Calculated properties

Crystal & Symmetry & Method & Effective electron mass at 4° to the a* axis [m_e] & Electron effective mass in a direction tilted 9 degrees from the perpendicular to the ab plane [m_e] & Electron effective mass at 8° from the b axis [m_e] \\
\hline
C12H14O10 & P-1 & r2SCAN+rVV10 & 3.1 & 15 & 27 \\